Simulation summary

[r²SCAN] BeP2 (C2/c, monoclinic), for T = 600 K: cubic anharmonic force as a percentage of the harmonic force at classical thermal displacements = 19, 100 × τ_4ph⁻¹/τ_total⁻¹ for heat-carrying modes = 10, coherence contribution to lattice thermal conductivity in percent = 1
[r2SCAN+rVV10] Mg4MnSe5 (I-4, tetragonal), for T = 300 K: cubic anharmonic force as a percentage of the harmonic force at classical thermal displacements = 22, 100 × τ_4ph⁻¹/τ_total⁻¹ for heat-carrying modes = 16, coherence contribution to lattice thermal conductivity in percent = 1
[r²SCAN] Sr2GdO4 (Pbam, orthorhombic), for T = 600 K: cubic anharmonic force as a percentage of the harmonic force at classical thermal displacements = 29, 100 × τ_4ph⁻¹/τ_total⁻¹ for heat-carrying modes = 12, coherence contribution to lattice thermal conductivity in percent = 13
[r2SCAN+U] Cs2KCrF6 (Fm-3m), at 300 K: cubic anharmonic force as a percentage of the harmonic force at classical thermal displacements = 22, 100 × τ_4ph⁻¹/τ_total⁻¹ for heat-carrying modes = 26, coherence contribution to lattice thermal conductivity in percent = 13
[r2SCAN+rVV10] KAlTe2 (I4/mcm, tetragonal), for T = 600 K: cubic anharmonic force as a percentage of the harmonic force at classical thermal displacements = 29, 100 × τ_4ph⁻¹/τ_total⁻¹ for heat-carrying modes = 26, coherence contribution to lattice thermal conductivity in percent = 8
[r2SCAN+U] cochromite (CoCr2O4), for T = 300 K: cubic anharmonic force as a percentage of the harmonic force at classical thermal displacements = 14, 100 × τ_4ph⁻¹/τ_total⁻¹ for heat-carrying modes = 4, coherence contribution to lattice thermal conductivity in percent = 1
[r2SCAN+U] alpha-Ni2SiO4, for T = 600 K: cubic anharmonic force as a percentage of the harmonic force at classical thermal displacements = 19, 100 × τ_4ph⁻¹/τ_total⁻¹ for heat-carrying modes = 7, coherence contribution to lattice thermal conductivity in percent = 10
[r²SCAN] Nb3Sb2Te5 (I-43m, cubic), for T = 300 K: cubic anharmonic force as a percentage of the harmonic force at classical thermal displacements = 12, 100 × τ_4ph⁻¹/τ_total⁻¹ for heat-carrying modes = 2, coherence contribution to lattice thermal conductivity in percent = 2
[r²SCAN] TiMnIrSn (F-43m, cubic), for T = 600 K: cubic anharmonic force as a percentage of the harmonic force at classical thermal displacements = 27, 100 × τ_4ph⁻¹/τ_total⁻¹ for heat-carrying modes = 15, coherence contribution to lattice thermal conductivity in percent = 16
[r2SCAN+U] orthorhombic NdCoO3 (Pnma, orthorhombic), for T = 300 K: cubic anharmonic force as a percentage of the harmonic force at classical thermal displacements = 15, 100 × τ_4ph⁻¹/τ_total⁻¹ for heat-carrying modes = 7, coherence contribution to lattice thermal conductivity in percent = 6
[r²SCAN] CaLa2PdO6 (P21/c), at 300 K: cubic anharmonic force as a percentage of the harmonic force at classical thermal displacements = 15, 100 × τ_4ph⁻¹/τ_total⁻¹ for heat-carrying modes = 9, coherence contribution to lattice thermal conductivity in percent = 11
[r²SCAN] Nd2Pt2O7 (Fd-3m, cubic), for T = 300 K: cubic anharmonic force as a percentage of the harmonic force at classical thermal displacements = 13, 100 × τ_4ph⁻¹/τ_total⁻¹ for heat-carrying modes = 6, coherence contribution to lattice thermal conductivity in percent = 3
[r2SCAN+rVV10] ordered Ba0.25Sr0.75S (P4/mmm, tetragonal), for T = 600 K: cubic anharmonic force as a percentage of the harmonic force at classical thermal displacements = 25, 100 × τ_4ph⁻¹/τ_total⁻¹ for heat-carrying modes = 13, coherence contribution to lattice thermal conductivity in percent = 5
[r2SCAN+U] Mn3O2F4 (P42/mnm), at 300 K: cubic anharmonic force as a percentage of the harmonic force at classical thermal displacements = 18, 100 × τ_4ph⁻¹/τ_total⁻¹ for heat-carrying modes = 8, coherence contribution to lattice thermal conductivity in percent = 7
[r²SCAN] La2OSeF2 (R-3m, rhombohedral), for T = 300 K: cubic anharmonic force as a percentage of the harmonic force at classical thermal displacements = 15, 100 × τ_4ph⁻¹/τ_total⁻¹ for heat-carrying modes = 7, coherence contribution to lattice thermal conductivity in percent = 8
[r²SCAN] Sr3ZnPtO6 (R-3c, rhombohedral), for T = 300 K: cubic anharmonic force as a percentage of the harmonic force at classical thermal displacements = 15, 100 × τ_4ph⁻¹/τ_total⁻¹ for heat-carrying modes = 14, coherence contribution to lattice thermal conductivity in percent = 26